Simulation summary

- tantalum niobium carbide Ta2Nb3C5 (C2/m): DFT-r2SCAN volume per atom 11.2 A^3/atom